Calculated properties

alpha-aluminium oxide, gold replacing aluminum, charge +1, spin 1/2, about C1 symmetry, nucleus: O with 3 Al at 1.91 to 2.08 Å and 1 Au at 2.01 Å, 2.01 Å from the atom with the most spin
functional: r²SCAN on HSE06 geometries
remark: in a test radical the isotropic part was over 25% off the all-electron value
¹⁷O hyperfine coupling (A_xx + A_yy + A_zz)/3: -17.9 MHz
axial component of the ¹⁷O hyperfine tensor, (A∥ − A_iso)/2: -6.53 MHz

cubic strontium titanium oxide (space group Pm3̄m), potassium replacing titanium
functional: HSE
remark: the host's gap is unsure
(1-/3-) CTL above the VBM: 1.38 eV
(1-/3-) CTL below the CBM: 1.95 eV